First-principles data

| crystal | space group | theory | remark | result | expt. |
|---|---|---|---|---|---|
| LuNiO2 | P21/m | r²SCANh | the magnetic order is undecided | largest atomic magnetic moment 1.07 μB; saturation magnetization 0.20 T; energy by which FM order is favored over the best competing order 114 meV per magnetic atom | - |
| NiMn3Y2 | R-3m | DFT-LDA | - | bulk modulus B 158 GPa | - |
| BeO | Fm-3m | r²SCAN | - | crystallographic density Dx 3.50 g/cm³; atomization energy per atom 5.79 eV per atom | BeO (P63mc): cohesive energy = 1183.1 kJ/mol (298 K, enthalpy of atomisation at 298.15 K); BeO (α, P63mc): density = 3.01 g/cm³ |
| TiMgTe | P3m1 | r²SCAN+rVV10 | - | V/N 28.1 A^3/atom | - |
| RhCa2LiH6 | P4/mmm | a learned potential, on a structure that the potential relaxed and DFT didn't | - | equilibrium volume V0 from ML force field relaxation only (no DFT relaxation) 9.62 A^3/atom; ΔEf with both energy and relaxation from an ML potential instead of DFT -0.523 eV per atom; machine-learned force field energy above the hull of competing phases (MLFF-optimised geometry, not optimised by DFT) 66 meV atom⁻¹ | - |
| Zn3Mn2V5 | Pmma | r²SCAN | the magnetic order is undecided | largest atomic magnetic moment 3.10 μB; saturation magnetization 0.08 T; Fermi-level spin polarization magnitude 2 % | - |
| Mg3O2S | C2/m | r²SCAN+rVV10 | - | V/N 14.1 A^3/atom | - |
| ScSrO2 | P2_1/m | r²SCAN+rVV10 | - | magnetic moment per atom 0.00 μB/atom | - |